We ran r2SCAN, of the electrons alone, at long wavelengths on tetragonal HgCs₂F₄ (space group I4/mmm) and found that its optical index n is 1.599 and its Δn is 0.024.
When rhombohedral SnHgF₆ (space group R3̄) is calculated with r2SCAN, of the electrons alone, at long wavelengths, the optical index n is 1.566 and the Δn is 0.035.
We ran r2SCAN, of the electrons alone, at long wavelengths on Na3Li4Zn3Cl13 (space group P63) and found that its optical index n is 1.590 and its Δn is 0.014.
We ran r2SCAN, of the electrons alone on BeB2Se4 (space group I-42m) and found that its optical index n is 2.679 and its Δn is 0.048.
When monoclinic barium pyroarsenate (Ba₂As₂O₇) (space group C2) is calculated with r2SCAN, of the electrons alone, at long wavelengths, the optical index n is 1.687 and the Δn is 0.050.
When monoclinic mercuric molybdate (HgMoO₄) (space group C2/c) is calculated with r2SCAN, of the electrons alone, at long wavelengths, the optical index n is 2.230 and the Δn is 0.342.
We ran r2SCAN, of the electrons alone, at long wavelengths on rhombohedral ReTaO₆ (space group R3) and found that its optical index n is 2.461 and its Δn is 0.090.
When CaTiO3 (space group R3c) is calculated with r2SCAN, of the electrons alone, at long wavelengths, the optical index n is 2.287 and the Δn is 0.088. When CaTiO3 (perovskite, Pnma) is measured, the refractive index is 2.38 (at 589 nm, mean index) and the size of the birefringence is 0.017 (at 589 nm).
We ran r2SCAN, of the electrons alone, at long wavelengths on LuNbO4 (space group I41/amd) and found that its optical index n is 1.972 and its Δn is 0.139.
When rhombohedral ordered Ba₀.₅Ca₀.₅TiO₃ (space group R3) is calculated with r2SCAN, of the electrons alone, at long wavelengths, the optical index n is 2.291 and the Δn is 0.096.
We ran r2SCAN, of the electrons alone, at long wavelengths on tetragonal Mo₄LuNa₅O₁₆ (space group I4₁/a) and found that its optical index n is 1.780 and its Δn is 0.015.
When hexagonal NbLiTe₂ (space group P6₃/mmc) is calculated with r2SCAN, of the electrons alone, at long wavelengths, the optical index n is 3.891 and the Δn is 1.282.
We ran r2SCAN, of the electrons alone, at long wavelengths on Cs3V5O14 (space group P31m) and found that its optical index n is 1.990 and its Δn is 0.450.
When monoclinic MoW₂Cs₆O₁₂ (space group C2/c) is calculated with r2SCAN, of the electrons alone, at long wavelengths, the optical index n is 1.672 and the Δn is 0.040.
We ran r2SCAN, of the electrons alone, at long wavelengths on monoclinic Nb₉O₂₅P (space group C2) and found that its optical index n is 2.222 and its Δn is 0.004.
When InTiTaN4 (space group Ima2) is calculated with r2SCAN, of the electrons alone, at long wavelengths, the optical index n is 3.108 and the Δn is 0.182.